compound; symmetry; system; functional; remark; reciprocal of the direction-averaged inverse hole effective mass [m_0]
AuCa2O2Cl; No. 166; +1% equibiaxial strain in (0001); DFT (PBEsol); doubtful; 6.727